{"compound": "Sc at a (10-11)[1-210] STGB in hcp Ru", "system": "substitutional (Ru replaced), solute loading 7.6 atoms per nm²", "method": "r²SCAN", "minimum Sc–Ru separation [angstrom]": 2.57, "minimum Sc–Sc separation [angstrom]": 2.70, "net Bader charge of the Sc solute atom [e]": 1.45, "additional expansion perpendicular to the boundary plane vs. the clean boundary [angstrom]": 0.26}